At the HSE06+D3 level, CuZn₂GaTe₄ (I-42m) shows a computed smallest direct band-gap energy Eg,dir of 1.91 eV, a computed band-gap energy (incl. SOC) of 1.62 eV, a crystal density of 5.98 g/cc and an E_compound − E_competing phases of 4 meV atom⁻¹.
According to DFT-r2SCAN, neodymium diselenide (P2₁/c) has an average volume per atom of 25.1 A^3/atom.
At the r2SCAN+rVV10 level, Li₅Ga₄ (P-3m1) shows a total magnetic moment per atom of 0.00 μB/atom.
At the DFT-r2SCAN level, post-perovskite CaRhO₃ shows an equilibrium crystal shape (ECS) elongation of 1.12, a Wulff shape flatness of 1.12, a Wulff area ratio A_{hkl}/A_total for the dominant form of 44 %, an average surface energy γ_avg of the Wulff particle of 1.295 J m-2, a formation energy of a 5 nm nanoparticle of -1.796 eV/atom and a particle sphericity from the Wulff construction of 0.88.
At the r2SCAN+rVV10 level, a NbV₅C₃(010) slab (C2/m) shows a WF of 3.55 eV.
According to HSEsol, CdAsP (Pna2₁) has a computed smallest direct band-gap energy Eg,dir of 1.93 eV, a computed band-gap energy (incl. SOC) of 1.77 eV, a crystal density of 4.92 g/cc and an E_compound − E_competing phases of 26 meV atom⁻¹.
At the DFT-PBEsol level, a NaRh₄As₁₂(100) slab (Im-3) shows a WF of 4.73 eV.
According to DFT-r2SCAN, MnCo₄Sn₆ (Cm) (remark: the magnetic order is undecided) has a total magnetic moment per atom of 0.00 μB/atom.